Computed values

[HSE06 hybrid DFT] W₂S₃Se, two-dimensional crystal, +2% biaxial strain in its plane (remark: doubtful): electron affinity = 4.26 eV
[GGA-PBEsol] NbMo₂N₃ (No. 187), -0.5% biaxial strain in the (10-10) plane: average volume per atom = 10.0 A^3/atom
[SevenNet-0 (machine-learned potential)] Pt₅TlSi (No. 123), +1.5% biaxial strain in the (001) plane: average volume per atom = 16.8 A^3/atom
[GGA-PBEsol] spinel MgRh₂O₄ (No. 227): Hill-averaged Poisson ratio = 0.375, longitudinal sound velocity vl (polycrystalline) = 6.315 km/s, polycrystalline shear wave velocity = 2.825 km/s, elastic-constant Debye temperature TD = 425.8 K